Relaxed structures from a DFT study of atomic O adsorbed on Mo(321) precovered with 5.4 I per nm²

They can include metastable forms and reference structures, such as a clean host or a free molecule. Learned potentials proposed many of the starting structures, and made any amorphous part.

A slab (I6Mo66O), relaxed in rev-vdW-DF2 with the first 30 atoms held:
73
Lattice="9.9571 0 0 -1.9914 11.1768 0 0 0 25" pbc="T T F"
Mo 0 0 6
Mo 7.966 1.863 6
Mo 5.974 3.726 6
Mo 3.983 5.588 6
Mo 1.991 7.451 6
Mo 0 9.314 6
Mo 2.987 0.532 6.841
Mo 0.996 2.395 6.841
Mo 8.961 4.258 6.841
Mo 6.97 6.121 6.841
Mo 4.978 7.983 6.841
Mo 2.987 9.846 6.841
Mo 5.974 1.065 7.683
Mo 3.983 2.927 7.683
Mo 1.991 4.79 7.683
Mo 0 6.653 7.683
Mo 7.966 8.516 7.683
Mo 5.974 10.379 7.683
Mo 8.961 1.597 8.525
Mo 6.97 3.46 8.525
Mo 4.978 5.322 8.525
Mo 2.987 7.185 8.525
Mo 0.996 9.048 8.525
Mo -0.996 10.911 8.525
Mo 3.983 0.266 9.366
Mo 1.991 2.129 9.366
Mo 0 3.992 9.366
Mo 7.966 5.854 9.366
Mo 5.974 7.717 9.366
Mo 3.983 9.58 9.366
Mo 6.983 0.791 10.202
Mo 5.001 2.656 10.22
Mo 3.004 4.519 10.221
Mo 1.01 6.392 10.227
Mo -0.97 8.244 10.21
Mo 7.001 10.111 10.213
Mo 0.036 1.318 11.034
Mo 5.992 5.03 11.032
Mo 2.039 8.777 11.042
Mo 7.996 3.174 11.078
Mo 4.027 6.886 11.065
Mo 0.052 10.627 11.063
Mo 2.992 1.849 11.873
Mo 0.986 3.711 11.906
Mo 8.95 5.59 11.899
Mo 6.981 7.421 11.887
Mo 5.011 9.301 11.9
Mo 3.046 11.175 11.899
Mo 7.999 0.492 12.72
Mo 2.013 6.091 12.722
Mo 8.059 9.836 12.678
Mo 5.978 2.354 12.761
Mo 3.97 4.194 12.784
Mo 0.044 7.913 12.782
Mo 1.022 1.086 13.549
Mo 8.957 2.953 13.479
Mo 6.935 4.796 13.503
Mo 4.981 6.597 13.495
Mo 3.057 8.548 13.474
Mo 1.063 10.331 13.486
Mo 6.078 9.022 14.243
Mo 3.942 1.435 14.333
Mo 1.916 3.523 14.289
Mo 7.89 7.293 14.311
Mo -0.015 5.261 14.36
Mo 3.965 10.963 14.365
O 2.12 1.752 15.204
I 8.727 0.433 15.526
I 0.009 8.759 15.64
I 4.215 7.784 16.009
I 7.606 5.21 16.219
I 1.584 4.889 16.677
I 5.014 0.754 16.834

A slab (I6Mo66O), relaxed in rev-vdW-DF2 with the first 30 atoms held:
73
Lattice="9.9571 0 0 -1.9914 11.1768 0 0 0 25" pbc="T T F"
Mo 0 0 6
Mo 7.966 1.863 6
Mo 5.974 3.726 6
Mo 3.983 5.588 6
Mo 1.991 7.451 6
Mo 0 9.314 6
Mo 2.987 0.532 6.841
Mo 0.996 2.395 6.841
Mo 8.961 4.258 6.841
Mo 6.97 6.121 6.841
Mo 4.978 7.983 6.841
Mo 2.987 9.846 6.841
Mo 5.974 1.065 7.683
Mo 3.983 2.927 7.683
Mo 1.991 4.79 7.683
Mo 0 6.653 7.683
Mo 7.966 8.516 7.683
Mo 5.974 10.379 7.683
Mo 8.961 1.597 8.525
Mo 6.97 3.46 8.525
Mo 4.978 5.322 8.525
Mo 2.987 7.185 8.525
Mo 0.996 9.048 8.525
Mo -0.996 10.911 8.525
Mo 3.983 0.266 9.366
Mo 1.991 2.129 9.366
Mo 0 3.992 9.366
Mo 7.966 5.854 9.366
Mo 5.974 7.717 9.366
Mo 3.983 9.58 9.366
Mo 6.987 0.801 10.218
Mo 4.996 2.674 10.216
Mo 3.006 4.531 10.206
Mo 1.01 6.395 10.213
Mo -0.978 8.263 10.204
Mo 6.975 10.121 10.24
Mo 0.03 1.312 11.075
Mo 8.003 3.173 11.066
Mo 6.013 5.038 11.064
Mo 4.029 6.906 11.058
Mo 2.03 8.769 11.061
Mo 0.029 10.63 11.062
Mo 3.008 1.867 11.825
Mo -0.972 5.602 11.826
Mo 4.991 0 11.888
Mo 1.025 3.71 11.898
Mo 6.996 7.436 11.899
Mo 4.99 9.34 11.894
Mo 5.969 2.306 12.748
Mo 1.984 6.062 12.719
Mo 7.968 9.762 12.746
Mo 7.949 0.474 12.845
Mo 3.999 4.2 12.763
Mo 0.011 7.939 12.759
Mo 1.014 1.07 13.483
Mo 8.955 3.073 13.482
Mo 6.981 4.787 13.493
Mo 4.965 6.763 13.496
Mo 2.98 8.505 13.454
Mo 0.993 10.506 13.496
Mo 3.961 1.586 14.33
Mo 2.025 3.383 14.272
Mo -0.004 5.341 14.308
Mo 8.008 7.089 14.289
Mo 5.942 8.975 14.423
Mo 3.935 10.846 14.423
I 9.03 1.203 15.513
I 4.972 4.814 15.498
I 1.021 8.522 15.499
O 4.949 9.942 15.771
I 1.121 4.501 16.702
I 4.766 0.944 16.834
I 7.268 7.959 16.775

A slab (I6Mo66O), relaxed in rev-vdW-DF2 with the first 30 atoms held:
73
Lattice="9.9571 0 0 -1.9914 11.1768 0 0 0 25" pbc="T T F"
Mo 0 0 6
Mo 7.966 1.863 6
Mo 5.974 3.726 6
Mo 3.983 5.588 6
Mo 1.991 7.451 6
Mo 0 9.314 6
Mo 2.987 0.532 6.841
Mo 0.996 2.395 6.841
Mo 8.961 4.258 6.841
Mo 6.97 6.121 6.841
Mo 4.978 7.983 6.841
Mo 2.987 9.846 6.841
Mo 5.974 1.065 7.683
Mo 3.983 2.927 7.683
Mo 1.991 4.79 7.683
Mo 0 6.653 7.683
Mo 7.966 8.516 7.683
Mo 5.974 10.379 7.683
Mo 8.961 1.597 8.525
Mo 6.97 3.46 8.525
Mo 4.978 5.322 8.525
Mo 2.987 7.185 8.525
Mo 0.996 9.048 8.525
Mo -0.996 10.911 8.525
Mo 3.983 0.266 9.366
Mo 1.991 2.129 9.366
Mo 0 3.992 9.366
Mo 7.966 5.854 9.366
Mo 5.974 7.717 9.366
Mo 3.983 9.58 9.366
Mo 6.991 0.791 10.207
Mo 5.011 2.663 10.2
Mo 2.997 4.523 10.216
Mo 1.016 6.382 10.21
Mo -0.984 8.252 10.219
Mo 6.982 10.117 10.224
Mo 0.038 1.312 11.049
Mo 8.023 3.171 11.055
Mo 6.016 5.064 11.059
Mo 4.028 6.91 11.095
Mo 2.015 8.756 11.065
Mo 0.044 10.605 11.07
Mo -0.961 5.582 11.829
Mo 3.005 1.83 11.879
Mo 1.03 3.721 11.914
Mo 7.008 7.443 11.89
Mo 4.978 9.302 11.926
Mo 3.003 11.172 11.881
Mo 6.044 2.375 12.67
Mo 4 4.138 12.692
Mo 7.974 9.784 12.742
Mo 8.015 0.464 12.771
Mo 1.995 6.078 12.829
Mo 0.012 7.933 12.76
Mo 1.036 1.101 13.462
Mo 8.973 2.973 13.491
Mo 6.963 4.815 13.47
Mo 0.996 10.333 13.515
Mo 4.963 6.678 13.577
Mo 2.981 8.612 13.587
Mo 4.042 1.575 14.247
Mo 1.964 3.443 14.322
Mo -0.045 5.267 14.317
Mo 7.989 7.101 14.259
Mo 3.936 11.054 14.299
O 3.12 6.754 14.395
Mo 5.961 8.94 14.367
I 5.004 4.047 15.496
I 8.107 1.253 15.611
I 2.218 0.327 16.029
I 3.769 9.212 16.381
I 7.61 8.34 16.657
I 1.018 4.589 16.751

A slab (I6Mo66O), relaxed in rev-vdW-DF2 with the first 30 atoms held:
73
Lattice="9.9571 0 0 -1.9914 11.1768 0 0 0 25" pbc="T T F"
Mo 0 0 6
Mo 7.966 1.863 6
Mo 5.974 3.726 6
Mo 3.983 5.588 6
Mo 1.991 7.451 6
Mo 0 9.314 6
Mo 2.987 0.532 6.841
Mo 0.996 2.395 6.841
Mo 8.961 4.258 6.841
Mo 6.97 6.121 6.841
Mo 4.978 7.983 6.841
Mo 2.987 9.846 6.841
Mo 5.974 1.065 7.683
Mo 3.983 2.927 7.683
Mo 1.991 4.79 7.683
Mo 0 6.653 7.683
Mo 7.966 8.516 7.683
Mo 5.974 10.379 7.683
Mo 8.961 1.597 8.525
Mo 6.97 3.46 8.525
Mo 4.978 5.322 8.525
Mo 2.987 7.185 8.525
Mo 0.996 9.048 8.525
Mo -0.996 10.911 8.525
Mo 3.983 0.266 9.366
Mo 1.991 2.129 9.366
Mo 0 3.992 9.366
Mo 7.966 5.854 9.366
Mo 5.974 7.717 9.366
Mo 3.983 9.58 9.366
Mo 6.984 0.802 10.209
Mo 5 2.664 10.208
Mo 2.998 4.54 10.223
Mo 1.011 6.384 10.213
Mo -0.983 8.256 10.211
Mo 6.99 10.117 10.213
Mo 0.039 1.31 11.059
Mo 8.012 3.179 11.063
Mo 6.023 5.046 11.07
Mo 4.034 6.902 11.088
Mo 2.03 8.757 11.076
Mo 0.042 10.629 11.064
Mo 3.012 1.858 11.838
Mo -0.953 5.599 11.848
Mo 5.004 0.008 11.894
Mo 1.021 3.705 11.916
Mo 7.014 7.435 11.9
Mo 4.991 9.296 11.87
Mo 7.989 0.468 12.748
Mo 5.986 2.333 12.736
Mo 4.013 4.139 12.729
Mo 0.021 7.934 12.748
Mo 7.95 9.779 12.732
Mo 2.003 6.052 12.814
Mo 0.999 1.064 13.495
Mo 8.958 3.021 13.494
Mo 6.984 4.798 13.479
Mo 2.986 8.611 13.52
Mo 0.967 10.481 13.486
Mo 4.969 6.695 13.584
Mo 3.971 1.614 14.329
Mo 2.032 3.348 14.297
Mo -0.063 5.294 14.331
Mo 7.994 7.118 14.322
Mo 5.969 9.042 14.307
Mo 4.013 10.84 14.299
O 3.098 6.826 14.388
I 8.916 1 15.501
I 5.072 4.467 15.517
I 0.522 8.57 15.533
I 4.954 0.556 16.739
I 1.081 4.438 16.708
I 6.768 7.996 16.749
